{"formula": "Sc2AlN3", "sg": "P-3m1", "case": "+2% biaxial strain in the (10-10) plane", "xc": "PBEsol", "c [Å]": 7.635, "D_calc [g/cm^3]": 4.172, "avg. NN distance r_NN [Å]": 2.139, "shortest Sc–X distance (X in the first shell) [Å]": 2.205, "distance from Sc to its farthest first-shell neighbor [Å]": 2.240, "out-of-plane strain ε_⊥ for the (10-10) orientation [%]": -1.009}
{"formula": "zinc silicon nitride", "sg": "P3m1", "case": "+1% biaxial strain in the (10-10) plane", "xc": "PBEsol", "c [Å]": 5.258, "D_calc [g/cm^3]": 4.775, "avg. NN distance r_NN [Å]": 1.782, "shortest N–X distance (X in the first shell) [Å]": 1.658, "distance from N to its farthest first-shell neighbor [Å]": 2.109, "out-of-plane strain ε_⊥ for the (10-10) orientation [%]": -0.651}